First-principles data

methylated amorphous SiO2 with 2.8 Si-CH3/nm² and 1.4 OH/nm² (model of SiOCH), reaction O-H* + RuCp2 → O-Ru(C5H5)* + CpH (RuCp2 = bis(cyclopentadienyl)ruthenium) at a full inhibitor layer of acetic acid (bound by AcOH + OH* → C2H3O2* + H2O; 0.7 per nm²), lateral cell area 1.45 nm², under 10 Pa of gas | transition-state theory on ωB97M-V//r2SCAN+rVV10 (remark: not checked against measurements; one patch of a glass that a learned potential made; the slab may have a lower form; with estimated vibrations) | Arrhenius activation energy of the reaction from the adsorbed state at 250 °C 2.75 eV | decadic logarithm of the rate coefficient in s⁻¹ for reaction out of the adsorbed state at 250 °C -14.5 | log k_b (base 10, backward reaction, s⁻¹) at 250 °C 6.0 | Arrhenius activation energy of the gaseous product's desorption step, 250 °C 1.15 eV | log10(k_des/s⁻¹) of the gaseous product at 250 °C 7.5 | lg of the reactive collision probability at the surface at 250 °C -25.8
amorphous Si3N4 film surface with NH2 and NH site densities of 4.3 and 4.3 nm⁻², respectively, reaction Ru(tmm)(CO)3 → Ru(tmm)(CO)2* + CO (Ru(tmm)(CO)3 = tricarbonyl(trimethylenemethane)ruthenium) at a full inhibitor layer of dichlorodimethylsilane (bound by SiMe2Cl2 + H* → SiC2H6Cl* + HCl; 2.6 per nm²), less one molecule per cell,, lateral cell area 1.16 nm², under 10 Pa of gas | transition-state theory on rev-vdW-DF2//r2SCAN+rVV10 (remark: not checked against measurements; an unconfirmed saddle; its edge-sharing tetrahedra may be unusually reactive; one patch of a glass that a learned potential made; the slab has a lower form; with estimated vibrations) | Arrhenius activation energy of the reaction from the adsorbed state at 250 °C 1.85 eV | decadic logarithm of the rate coefficient in s⁻¹ for reaction out of the adsorbed state at 250 °C -4.4 | log k_b (base 10, backward reaction, s⁻¹) at 250 °C 8.4 | lg of the reactive collision probability at the surface at 250 °C -18.0
clean (111) surface of copper, reaction RuCp2 → C10H9Ru* + H* (by C-H scission; RuCp2 = bis(cyclopentadienyl)ruthenium) at a full inhibitor layer of pyridine (bound by pyridine → C5H4N* + ½ H2; 4.7 per nm²), less one molecule per cell,, lateral cell area 1.48 nm², under 10 Pa of gas | transition-state theory on r2SCAN+rVV10 (remark: not checked against measurements; with estimated vibrations) | Arrhenius activation energy of the reaction from the adsorbed state at 250 °C 1.71 eV | log10 of the prefactor of the reaction from the adsorbed state in s⁻¹ at 250 °C 12.7 | decadic logarithm of the rate coefficient in s⁻¹ for reaction out of the adsorbed state at 250 °C -3.8 | log k_b (base 10, backward reaction, s⁻¹) at 250 °C 5.5 | lg of the reactive collision probability at the surface at 250 °C -14.3
OH-terminated amorphous Al2O3 (7.2 OH nm⁻²), reaction [C4H10O3P]* + Mo(cht)(CO)3 → [C4H10O3P]Mo(cht)(CO)2* + CO (Mo(cht)(CO)3 = tricarbonyl(cycloheptatriene)molybdenum) at a full inhibitor layer of butylphosphonic acid (bound by BuPO3H2 + OH* → PC4H10O3* + H2O; 5.4 per nm²), less one molecule per cell,, lateral cell area 1.11 nm², under 10 Pa of gas | transition-state theory on HSE06-D3(BJ)//r2SCAN+rVV10 (remark: not checked against measurements; an unconfirmed saddle; one patch of a glass that a learned potential made; the reference layer relaxed to a lower form; the slab has a lower form; with estimated vibrations) | Arrhenius activation energy of the reaction from the adsorbed state at 250 °C 2.19 eV | decadic logarithm of the rate coefficient in s⁻¹ for reaction out of the adsorbed state at 250 °C -9.3 | log k_b (base 10, backward reaction, s⁻¹) at 250 °C 11.0 | lg of the reactive collision probability at the surface at 250 °C -21.2
clean (0001) surface of ruthenium, reaction HfCl4 → HfCl3* + Cl* at a full inhibitor layer of thiophene (bound by thiophene → C4H4S*; 2.5 per nm²), lateral cell area 1.57 nm², under 10 Pa of gas | transition-state theory on optB88-vdW//r2SCAN+rVV10 (remark: not checked against measurements; an unconfirmed saddle; with estimated vibrations) | Arrhenius activation energy of the reaction from the adsorbed state at 250 °C 0.39 eV | decadic logarithm of the rate coefficient in s⁻¹ for reaction out of the adsorbed state at 250 °C 9.4 | log k_b (base 10, backward reaction, s⁻¹) at 250 °C 11.1 | log10 of the one-way (forward) rate per site in s⁻¹ at 250 °C, with no reverse reaction 4.0
OH-terminated amorphous HfO2 (6.7 OH nm⁻²), reaction O-H* + Hf(MeCp)2Me(OMe) → O-Hf(MeCp)2(OMe)* + CH4 (Hf(MeCp)2Me(OMe) = methoxo(methyl)bis(methylcyclopentadienyl)hafnium), lateral cell area 1.19 nm², under 10 Pa of gas | transition-state theory on HSE06-D3(BJ)//r2SCAN+rVV10 (remark: r2SCAN+rVV10 missed its lab check on sticking probabilities; a lower path may exist; one patch of a glass that a learned potential made; with estimated vibrations) | Arrhenius activation energy of the reaction from the adsorbed state at 250 °C 1.10 eV | decadic logarithm of the rate coefficient in s⁻¹ for reaction out of the adsorbed state at 250 °C 0.0 | log k_b (base 10, backward reaction, s⁻¹) at 250 °C -8.7 | lg of the reactive collision probability at the surface at 250 °C -2.3
clean (110) surface of tungsten, reaction MoCl5 → MoCl4* + Cl* at a full inhibitor layer of butanethiol (bound by BuSH → C4H9* + S* + ½ H2; 2.7 per nm²), lateral cell area 1.48 nm², under 10 Pa of gas | transition-state theory on r2SCAN+rVV10 (remark: not checked against measurements; the inhibitors move aside, over an unknown barrier; with estimated vibrations) | Arrhenius activation energy of the reaction from the adsorbed state at 400 °C 0.44 eV | log10 of the prefactor of the reaction from the adsorbed state in s⁻¹ at 400 °C 13.2 | decadic logarithm of the rate coefficient in s⁻¹ for reaction out of the adsorbed state at 400 °C 9.9 | log k_b (base 10, backward reaction, s⁻¹) at 400 °C 9.1 | log10 of the one-way (forward) rate per site in s⁻¹ at 400 °C, with no reverse reaction 4.1